[DFT-PBE] ZrMn6Ga6 in Immm: volume = 14.1 A^3/atom
[PET-OMat-S (machine-learned potential)] Al2CoMnPt4 in R-3m: stiffness matrix element C11 = 233.4 GPa, stiffness matrix element C12 = 171.4 GPa, stiffness matrix element C13 = 125.1 GPa, stiffness matrix element C33 = 264.7 GPa, stiffness matrix element C44 = -15.94 GPa
[DFT-r2SCAN] ordered SnS1.5Se0.5 in P3m1 (remark: doubtful: it includes the strain energy of another functional's geometry): E_f = -0.14 eV/atom
[LAK] GaN6Sc4Y in P4mm, at 3 GPa: calculated electronic band gap = 0.57 eV